DFT results

α-cristobalite SiO2(101) with 4.9 single silanols per nm², reaction Ru(tmm)(CO)3 → Ru(tmm)(CO)2* + CO (Ru(tmm)(CO)3 = tricarbonyl(trimethylenemethane)ruthenium) at a full inhibitor layer of (dimethylamino)trimethylsilane (bound by SiMe3(NMe2) + H* → SiC3H9* + C2H7N; 2.5 per nm²), 1.63 nm² cell / rev-vdW-DF2//r²SCAN+rVV10 (remark: not checked against measurements) / apparent activation energy relative to the separated reactants: 2.35 eV / transition-state energy relative to the adsorbed state: 2.75 eV / change in transition-state energy due to the inhibitor (inhibited − uninhibited, most favorable site on each): 1.15 eV / reaction energy with the products still adsorbed, referenced to the separated reactants: 1.94 eV / overall energy change of reaction from isolated reactants to isolated products: 1.99 eV
a-Al2O3 (7.2 OH nm⁻²) holding the O-Ru(C5H5)* left by the reaction of bis(cyclopentadienyl)ruthenium with O-H*, which releases cyclopentadiene, reaction Ru(C5H5)* + H2 → RuH* + CpH, surface cell area 1.11 nm² / optB88-vdW//r²SCAN+rVV10 (remark: not checked against measurements; a bond of the adsorbed molecule is much longer than in the gas; a lower path may exist; one patch of a glass that a learned potential made; the slab has a lower form) / transition-state energy relative to the adsorbed state: 1.22 eV
a-HfO2/O-Ru(C6H6)(chd·H)* with 6.7 OH nm⁻², formed via O-H* + Ru(C6H6)(chd) → O-Ru(C6H6)(chd·H)*, H2 adsorbed, surface cell area 1.19 nm² / transition-state theory on ωB97M-V//r²SCAN+rVV10 (remark: not checked against measurements; one patch of a glass that a learned potential made) / Arrhenius activation energy for molecular desorption (250 °C): 0.04 eV / log10 of the first-order rate constant for molecular desorption in s⁻¹ at 150 °C: 12.2 / log10 of the first-order rate constant for molecular desorption in s⁻¹ at 250 °C: 12.4 / log10 of the first-order rate constant for molecular desorption in s⁻¹ at 350 °C: 12.4 / log10 of the first-order rate constant for molecular desorption in s⁻¹ at 450 °C: 12.4
amorphous Si3N4 surface with 4.3 NH2 nm⁻² and 4.3 NH nm⁻², reaction N-H* + HfCp(NMe2)3 → N-Hf(NMe2)3* + CpH (HfCp(NMe2)3 = (cyclopentadienyl)tris(dimethylamido)hafnium), surface cell area 1.16 nm² / optB88-vdW//r²SCAN+rVV10 (remark: r2SCAN+rVV10 missed its lab check on barriers; crowded by its periodic images; its edge-sharing tetrahedra may be unusually reactive; one patch of a glass that a learned potential made; the slab has a lower form) / apparent activation energy relative to the separated reactants: -0.03 eV
Cu (111), bare, reaction [C8H17O3P]H* + RuO4 → [C8H17O3P]RuO3(OH)* at a full inhibitor layer of octylphosphonic acid (bound by OctPO3H2 → PC8H18O3* + ½ H2; 5.4 per nm²), less one molecule per cell,, 1.48 nm² supercell, gas pressure 10 Pa / transition-state theory on r²SCAN+rVV10 (remark: not checked against measurements; from a constrained structure, not a true saddle; the rate leaves out the wait in a deeper state, so may be far too fast; the reference layer relaxed to a lower form; the top may be a constrained point on the way into the layer; with estimated vibrations) / log10 of the net rate per site in s⁻¹ at 150 °C, for this reaction in the absence of competing ones: 2.7 / log10 of the net rate per site in s⁻¹ at 250 °C, for this reaction in the absence of competing ones: 2.3 / log10 of the net rate per site in s⁻¹ at 350 °C, for this reaction in the absence of competing ones: 2.0
Ru (10-10), bare, reaction MoO2Cl2 → MoO2Cl* + Cl* at a full inhibitor layer of aniline (bound by aniline → C6H6N* + ½ H2; 3.3 per nm²), less one molecule per cell,, 0.92 nm² supercell, gas pressure 10 Pa / transition-state theory on rev-vdW-DF2//r²SCAN+rVV10 (remark: not checked against measurements; from a constrained structure, not a true saddle; its electronic state is in doubt; r2SCAN+rVV10's magnetism here may be an artefact; with estimated vibrations) / Arrhenius activation energy of the reaction from the adsorbed state at 400 °C: 0.53 eV / log10 of the surface reaction rate constant relative to the adsorbed state, k in s⁻¹, T = 400 °C: 9.2 / log10 of the back-reaction rate constant in s⁻¹ at 400 °C: 12.5 / log10 of the one-way (forward) rate per site in s⁻¹ at 400 °C, with no reverse reaction: 4.2
bare W(110), (cyclopentadienyl)tris(dimethylamido)hafnium adsorbed on a full inhibitor layer of butyltrihydroxysilane (bound by Si(nBu)(OH)3 → SiC4H11O3* + ½ H2; 5.4 per nm²), less one molecule per cell,, 1.48 nm² cell, gas at 10 Pa / transition-state theory on optB88-vdW//r²SCAN+rVV10 (remark: not checked against measurements; the reference layer relaxed to a lower form; with estimated vibrations) / log10 of the equilibrium fractional coverage by the intact molecule at 250 °C, ignoring reactions: -6.7
Mo (110), bare, reaction C2H5* + H2 → C2H6 + H* at a full inhibitor layer of iodoethane (bound by EtI → C2H5* + I*; 2.6 per nm²), surface cell area 1.54 nm² / RPBE//r²SCAN+rVV10 (remark: r2SCAN+rVV10 missed its lab check on layers' densities and losses) / reaction energy with the products still adsorbed, referenced to the separated reactants: -1.08 eV / overall energy change of reaction from isolated reactants to isolated products: -1.28 eV / desorption energy of the gaseous by-product: -0.20 eV